- stannite Cu₂ZnGeTe₄: HISS calculated gap between filled and empty levels 0.822 eV
- tetragonal TaP (space group I4₁md), point defect Mn(Ta), 25% Mn-doped: HSE06+SOC (remark: doubtful: the moment doesn't fit the electron count, so bands are partly filled on this k-mesh) calculated gap between filled and empty levels 0.000 eV, net spin moment of the cell 2.694 μB, largest spin moment on one atom 3.816 μB, largest orbital moment on one atom, in size 0.038 μB
- trigonal Sn₃PtS₆Se₂ (space group P3m1), point defect As(Se) (next to 3 Pt), 1 of 6 replaced: rVV10 calculated gap between filled and empty levels 0.000 eV
- Bi3Te2S (space group P-3m1), Zn substituting for Bi (next to 3 Bi), 16.7% Zn: PBEsol+D3(BJ) calculated gap between filled and empty levels 0.000 eV
- orthorhombic CdZnGeO₄ (space group I2₁2₁2₁), neutral point defect V(Ge), 28 atoms/cell: PBEsol calculated gap between filled and empty levels 0.000 eV
- trigonal InMnGaF₆ (space group P312), neutral point defect Liᵢ, 27 atoms/cell: Hartree-Fock calculated gap between filled and empty levels 8.070 eV
- Ta2NbVN4 (space group P-6m2), C substituting for N (next to 3 Ta and 3 V), 1 in 16: HSE06 calculated gap between filled and empty levels 0.000 eV
- rhombohedral CaB₂SnO₆ (space group R3̄), neutral point defect V(B), 40 atoms/cell: evGW0@r²SCAN calculated gap between filled and empty levels 3.145 eV
- rhombohedral PtNi₃O₆ (space group R3), neutral point defect Pt(Ni) (site 3 of 3), 40 atoms/cell: PBEsol calculated gap between filled and empty levels 0.000 eV
- ZrSn₂Se₆, point defect Sb(Se) in a sheet, 1 of 24 replaced: HSE06 calculated gap between filled and empty levels 0.000 eV
- rhombohedral CaSc₂MoO₆ (space group R3), neutral point defect Sc(Mo), 40 atoms/cell: HSE06 (remark: doubtful: the run may have ended in a false, metastable or unconverged electronic or spin state) calculated gap between filled and empty levels 0.000 eV, largest spin moment on one atom 1.032 μB
- monoclinic SnGeTe₂ (space group C2), point defect Sb(Sn) (site 2 of 3), 1 of 9 replaced: revTPSS calculated gap between filled and empty levels 0.000 eV
- tetragonal Rb₃AuI₂ (space group I4/mmm), neutral point defect Hᵢ, 30 atoms/cell: PBEsol calculated gap between filled and empty levels 0.755 eV
- orthorhombic Cd₄STe₃ (space group Amm2), point defect As(Te) (site 2 of 2), 1 of 12 replaced: HSE06 (remark: doubtful: a missing or small moment may come from starting with too little spin, or none) calculated gap between filled and empty levels 0.000 eV
- monoclinic FeAsO₄ (space group C2), neutral point defect V(Fe), 24 atoms/cell: r²SCAN calculated gap between filled and empty levels 1.465 eV
- Sc7NiI12 (space group R-3): HISS calculated gap between filled and empty levels 1.595 eV, largest spin moment on one atom 0.779 μB